Computed values

## MoN [Pnma], Cl migration by the interstitial mechanism, at rest Cl takes a site of N and pushes that atom out, in the fastest direction, along [010]
PBEsol + harmonic transition-state theory on rescaled r²SCAN geometries and vibrations results
remark: not checked against measurements; the small cell strains the interstitial, raising its energy; the small cell strains the saddle, raising its energy; an unconverged hop may be higher; a lower path may have been missed; most of the impurity would be trapped at vacancies, so a measured diffusivity would be lower
log10 diffusivity (m²/s, T = 100 °C): -76.9
log10 diffusivity (m²/s, T = 400 °C): -45.7
log10 diffusivity (m²/s, T = 800 °C): -31.2
activation energy for diffusion from the Arrhenius slope at 400 °C: 5.19 eV
log₁₀ of the diffusivity prefactor in m²/s at 400 °C: -6.8

## hexagonal niobium diboride [P6/mmm], F hopping between interstitial positions, highest-D direction, (001) in-plane
RPBE + harmonic transition-state theory on rescaled r²SCAN geometries and vibrations results
remark: not checked against measurements; the real crystal is probably full of vacancies, unlike this ideal one; most of the impurity would be trapped at vacancies, so a measured diffusivity would be lower
log10 diffusivity (m²/s, T = 100 °C): -12.3
log10 diffusivity (m²/s, T = 400 °C): -9.9
log10 diffusivity (m²/s, T = 800 °C): -8.8
activation energy for diffusion from the Arrhenius slope at 400 °C: 0.40 eV
log₁₀ of the diffusivity prefactor in m²/s at 400 °C: -6.9

## cubic cobalt monosilicide [P213], H hopping between interstitial positions, without tunneling correction
r²SCAN + harmonic transition-state theory results
remark: not checked against measurements; one hop wasn't confirmed by a DFT saddle, so a barrier may be higher
log10 diffusivity (m²/s, T = 100 °C): -19.1
log10 diffusivity (m²/s, T = 400 °C): -13.2
log10 diffusivity (m²/s, T = 800 °C): -10.4
activation energy for diffusion from the Arrhenius slope at 400 °C: 0.99 eV
log₁₀ of the diffusivity prefactor in m²/s at 400 °C: -5.8

## hexagonal tantalum mononitride [P-6m2], Cl hopping between interstitial positions, parallel to [001], the direction of highest diffusivity, at equilibrium Cl replaces one N and pushes it off its site
r²SCAN + harmonic transition-state theory results
remark: not checked against measurements; the small cell strains the interstitial, raising its energy; the small cell strains the saddle, raising its energy; a lower path may have been missed; most of the impurity would be trapped at vacancies, so a measured diffusivity would be lower; reaching this path from the most stable site may cost more
log10 diffusivity (m²/s, T = 100 °C): -62.7
log10 diffusivity (m²/s, T = 400 °C): -37.8
log10 diffusivity (m²/s, T = 800 °C): -26.2
activation energy for diffusion from the Arrhenius slope at 400 °C: 4.13 eV
log₁₀ of the diffusivity prefactor in m²/s at 400 °C: -6.8

## hexagonal vanadium disilicide [P6222], N hopping between interstitial positions, highest-D direction, (001) in-plane
r²SCAN+rVV10 + harmonic transition-state theory on rescaled r²SCAN geometries and vibrations results
remark: not checked against measurements
log10 diffusivity (m²/s, T = 100 °C): -17.2
log10 diffusivity (m²/s, T = 400 °C): -12.5
log10 diffusivity (m²/s, T = 800 °C): -10.3
activation energy for diffusion from the Arrhenius slope at 400 °C: 0.79 eV
log₁₀ of the diffusivity prefactor in m²/s at 400 °C: -6.6

## excess fluorine atom in a-Ti35Si22N43, avg. over cells, w/o tunneling
RPBE + harmonic transition-state theory on rescaled r²SCAN geometries and vibrations results
remark: not checked against measurements; the glass itself settled at a site, which makes this unsure; a site's energy may be too low, if the glass itself settled; a most stable site has a host atom moved to another place, and a lower one may have been missed; for H in metallic glasses such barriers are mostly above the measured ones; a learned potential made the glass; may be off by several orders of magnitude
base-10 logarithm of the diffusivity in m²/s at 25 °C: -47.5

## excess hydrogen atom in a-Ru72B28, avg. over cells, w/o tunneling
PBEsol + harmonic transition-state theory on rescaled r²SCAN geometries and vibrations results
remark: the same calculation in r2SCAN missed its lab check on diffusion barriers; for H in metallic glasses such barriers are mostly above the measured ones; a learned potential made the glass; may be off by several orders of magnitude
base-10 logarithm of the diffusivity in m²/s at 25 °C: -20.6
base-10 logarithm of the diffusivity in m²/s at 100 °C: -17.8
base-10 logarithm of the diffusivity in m²/s at 400 °C: -12.8

## hexagonal titanium [P63/mmc], He hopping between interstitial positions, fastest direction: [001]
RPBE + harmonic transition-state theory on rescaled r²SCAN geometries and vibrations results
remark: not checked against measurements
log10 diffusivity (m²/s, T = 100 °C): -9.1
log10 diffusivity (m²/s, T = 400 °C): -7.4
log10 diffusivity (m²/s, T = 800 °C): -6.6
activation energy for diffusion from the Arrhenius slope at 400 °C: 0.28 eV
log₁₀ of the diffusivity prefactor in m²/s at 400 °C: -5.3